Simulation summary

crystal, symmetry, case, functional, remark, result
monoclinic Br3 Fr2 I2 Na3, C2/m, -, HSE06, doubtful, hole effective mass (harmonic mean over directions) 1.656 m_0
rhombohedral Pb7 S2 Se2 Te3, R3̄m, -, r2SCAN, -, a 4.435 Å; c lattice constant 75.92 Å; crystallographic density D_x 7.916 g/cm³; mean NN distance 3.101 Å
trigonal O6 Pb1 Ru1 Te1, P312, "(0001) plane strained biaxially by +2%, remaining dimensions unchanged", HISS, -, magnetization M 0.22 μB per atom
tetragonal Ni2 Re1 Ti3, P4/mmm, -, vdW-DF-cx, -, volume per atom 13.8 Å3/atom